r2SCAN meta-GGA gives MgCd4Zn2Te7 (space group Imm2) (+1% uniaxial strain along [100]) a harmonic average of the effective mass of holes over crystal directions of 0.274 m_e, an E(ε) − E(0) of 0.429 meV per atom and a uniaxial normal stress (compression negative) of 0.445 GPa.
PBEsol+DMFT predicts that CuPtCo5 (space group I4mm, No. 107) (+1.5% [110]/[001] shear strain) has a maximum PM-phase persistent d-shell moment of 1.139 Bohr magnetons, a maximum instantaneous local moment of a d shell of 1.696 Bohr magnetons and a quasi-particle mass in units of the bare band mass of 2.701.
GGA-PBEsol gives Al5Sc3 (space group Cmmm) (on the lattice of Mg5Sc3) an average distance from each atom to its closest neighbor of 3.022 Å and an Al-site bond distance averaged over the first neighbor shell of 3.231 Å.
HSE06 hybrid DFT gives AgZrSc4 (space group P4/mmm, No. 123) ((001) plane strained biaxially by +0.8%) an electronic density of states near the Fermi level (within about 0.2 eV) of 0.829 states/eV per atom, an E(ε) − E(0) of 1.124 meV per atom and an average in-plane stress (σxx + σyy)/2 (tensile > 0) of 0.887 GPa.